Computed values

r2SCAN+rVV10 gives Ba2NiAs2 in C2/m, #12 a Bader volume averaged over Ba sites of 27.7 Å³, a Bader volume averaged over Ni sites of 18.0 Å³ and a Bader volume averaged over As sites of 31.2 Å³. DFT (r2SCAN) predicts that InV6Se8 in P-1, #2 has a Bader volume averaged over In sites of 29.3 Å³, a Bader volume averaged over V sites of 10.9 Å³ and a Bader volume averaged over Se sites of 26.1 Å³.